| Formula | Space group | System | Functional | Result |
|---|---|---|---|---|
| CaBeAsF | P4/nmm | - | DFT (r2SCAN) | calculated density 3.83 g/cm³; E_hull (compound itself excluded from the hull) -14 meV atom⁻¹; cohesive energy of the solid 4.48 eV per atom |
| ZrFe4Al | F-43m | - | DFT (r2SCAN) | E_form -0.19 eV per atom |
| usovite (Ba2CaMgAl2F14) | - | - | DFT (r2SCAN) | rigidity modulus 35 GPa; tensile modulus 90 GPa |
| hexagonal perovskite cesium magnesium chloride | - | (10-10) slab | DFT (r2SCAN) | specific surface energy 0.13 J/m^2 |
| Sc7Tl3 | Immm | - | DFT (r2SCAN) | V/N 23.2 Å³/atom |
| aluminum arsenate | I4_1md | - | hybrid DFT (HSE06) | calculated energy gap 2.90 eV |
| K2LiMnH6 | Fm-3m | - | DFT (r2SCAN) | E_form -0.20 eV per atom |
| Rb2AgVS4 | Fddd | - | hybrid DFT (HSE06) | calculated direct gap Eg^dir 2.48 eV; calculated Eg^SOC 2.36 eV |